{"formula": "single adatom of Ti at a step of type A (square microfacet) on Cu(111)", "xc": "RPBE", "remark": "the adatom is metastable, as it's lower once it enters or rearranges the surface", "energy at the step's foot relative to the terrace [eV]": -0.719}